DFT results

DFT-r2SCAN gives a substitutional Zn impurity at the Ga site (12-fold site) in LaRhGa$_{5}$ (P4/mmm) (1 out of 20) a substitution energy of 0.34 eV.
DFT-HSE06 predicts that the (100) surface of Zr4RhGe (I422) (13.1 Å film) (remark: doubtful: it includes the strain energy of another functional's geometry) has a surface energy of 2.06 J/m2.
r2SCAN+D3(BJ)-ATM predicts that a neutral Sr vacancy in LiSrP (P4/nmm) (24-atom cell) (remark: doubtful: the moment doesn't fit the electron count, so bands are partly filled on this k-mesh) has a computed widest gap near the Fermi level of 1.532 eV and a computed gap between filled and empty levels of 0.000 eV.
TASK gives a substitutional P impurity at the Si site in a sheet of SiC (4.17% P doping) an ionization energy of 2.87 eV.
DFT-r2SCAN predicts that Pt$_{2}$Pd (110) (I4/mmm) (film thickness 7.8 Å) has a surface energy of 1.94 J/m2.
DFT-PBEsol gives Al$_{3}$InNPAs$_{2}$ (Pmm2) a volume of 19.8 Å³/atom.
BEEF-vdW gives Ta$_{2}$Nb$_{4}$MoC$_{7}$ (R$\bar{3}$m) a density of states within about 0.4 eV of the Fermi level of 0.403 states/eV per atom.
DFT (LDA) predicts that a substitutional Si impurity at the Al site (site 1 of 4) in Ga$_{4}$Al$_{4}$N$_{7}$As (Cm) (1 out of 8) has a density of states within about 0.4 eV of the Fermi level of 0.109 states/eV per atom.
DFT (LDA) gives Nb$_{3}$Cr (Fm$\bar{3}$m) a density of states within about 0.4 eV of the Fermi level of 1.330 states/eV per atom.
DFT-HSE06 gives InHBr (001) (C2/m) (film thickness 17.9 Å) an ionization energy of 5.48 eV.
PET-OMAD-S (machine-learned potential) gives a substitutional Se impurity at the S site in Zr$_{2}$AgS$_{4}$ (Fd$\bar{3}$m) (1 out of 32) a substitution energy of 0.50 eV.
DFT-r2SCAN gives InAl$_{2}$P$_{2}$Sb (Imm2) a lattice constant a of 4.104 Å, a lattice constant b of 4.145 Å and a lattice constant c of 17.52 Å.